DFT results

Si, substitutional Cu impurity, charge +1, spin 1, about C3v symmetry, nucleus: Si with 4 Si at 2.35 to 2.38 Å, 5.87 Å from the atom with the most spin, mean of 3 alike | HSE06 hybrid DFT (remark: the ground state is unsure; the isotropic part lacks core polarization) | A_iso(²⁹Si) -5.26 MHz | b(²⁹Si) (A∥ = a + 2b) -1.79 MHz